According to PBEsol, perovskite-phase SrTiO3 with Ba occupying 1 of the Sr sites in 4 formula units ((111) film at +2% biaxial strain, space group Pm, pseudocubic axes a ≤ b ≤ c) (remark: not checked against measurements; for one orientation of the dopants) has an a-axis length of 3.954 Å, a unit cell parameter b of 3.961 Å, a lattice constant c of 3.961 Å, a volume per formula unit of 62.01 Å^3, a mean bridging-anion bond angle between neighbouring octahedra of 171.9 deg and a max. cell-angle deviation from 90° of 1.1 deg.
According to ωB97M-V/SMD//B3LYP-D4 with no outer waters, [In(C2H6O2)(H2O)5]3+ (solvent: water) (octahedral, singlet, ligand bound by 1 alcohol OH, protonated at alcohol O and coordinated alcohol O; ligand, in any protonation state: ethylene glycol) has a q_IAO(In) of 1.74 e, an intrinsic atomic orbital charge on the ethylene glycol ligand of 0.35 e, a mean net charge per inner-sphere water molecule in the intrinsic atomic orbital basis of 0.18 e and a most positive H atomic charge (IAO) of 0.451 e.
At the PBEsol on rescaled r2SCAN geometries level, a free-standing 1.88 nm thick (110) film of Nb (Im-3m) (8 atomic layers, 300 K, current along [001]) (remark: not checked against measurements) shows a Sharvin conductance per unit width of 40.5 G₀/nm, a ballistic Landauer conductance per cross-sectional area G/A of 1.69 ×10¹⁵ S/m², a per-area ballistic conductance ratio (G/A)/(G/A)_bulk of 0.854 and a (σ/τ)/(σ/τ)_bulk at equal constant τ of 0.784.
According to HSE06, a vacancy of Al in wurtzite AlN (P63mc) (charge -1, spin 1, about Cs symmetry, nucleus: N with 4 Al at 1.88 to 1.90 Å, 2.91 Å from the atom with the most spin, mean of 2 alike) has a principal component of A(¹⁴N) with the smallest absolute value of 0.66 MHz, a ¹⁴N HFC principal value A_ii (second largest in magnitude) of 0.67 MHz, an A(¹⁴N) principal value (largest in magnitude) of 3.82 MHz and a core spin-polarisation contribution to the ¹⁴N Fermi contact term of -0.96 MHz.
According to HSE06 on r2SCAN geometries, an O atom (bonded to 1 In, 1 Ga and 2 Zn; 3.78 Å from the defect) at an O vacancy holding two H (charge +2; as one H on metal and a hydroxyl; the missing O was bonded to 2 In and 1 Zn; nearest metals In at 2.1 Å, In at 2.1 Å, Zn at 2.6 Å, Zn at 3.6 Å and Zn at 3.6 Å) in low-density amorphous InGaZnO4 (5.53 g/cm³) (remark: such values missed their lab check; a learned potential made the glass) has an oxygen-17 quadrupolar coupling C_Q of 3.60 MHz.
According to CCSD(T)//PBE0-D3(BJ), the gas-phase reaction Hf(NMe2)(OMe)3 → Hf(NMe2)(OMe)2 + OMe (remark: not checked against measurements) has a reaction enthalpy for bond cleavage at 298 K of 495.3 kJ/mol.
At the DD-RSH-CAM level, bismuth replacing zirconium in ZrSiO4 (I4_1/amd, no. 141) (remark: a charge may not be stable; this method missed its lab check on levels) shows a luminescence band width at 300 K for capture of an electron by the defect with charge 0 of 0.77 eV.
According to HSE06 ΔSCF on r2SCAN geometries, an O atom (neighbours Zn at 1.99 Å (which has 4 O), In at 2.20 Å (5 O), In at 2.21 Å (6 O), In at 2.28 Å (6 O)) in amorphous phase of In-Ga-Zn-O with 4:2:3 cation stoichiometry (defect-free, quenched sample 4) (remark: not checked against measurements; a learned potential made the glass) has a core-electron binding energy shift ΔCEBE of O 1s from the O mean in the defect-free film of -0.46 eV.
According to PBEsol on r2SCAN geometries, the I1-type BSF on (0001) in InN (P6_3mc, no. 186) (under 2% compressive biaxial strain in the plane) has an electron potential-energy step across the fault, towards the cation face of -0.058 eV.
At the one-shot HSE06 on r2SCAN+rVV10 orbitals and geometries level, a freestanding (101)-oriented rutile SnO2 (P42/mnm) film 6 cation layers thick (with 1 × (3 O replaced by 2 N) on each face per 27 Å² cell) (remark: this method missed its lab check; the k-mesh can miss a band edge) shows an IP (bulk VBM, average of both sides) of 8.02 eV.
According to r2SCAN+rVV10, the removal of one surface atom as WO2(g) on initially bare W(110), after adsorbing 10.6 O per nm² (0.85 nm² cell) (remark: not checked against measurements; an upper bound) has a lowest removal energy found among the sites, with any ligands supplied by the surface of 9.67 eV.
According to ωB97M-V without VV10//ωB97X-D3(BJ), gaseous ICl3 (name: iodine trichloride) (remark: not checked against measurements) has a rotationally averaged electronic polarisability in the static limit of 13.7 Å^3.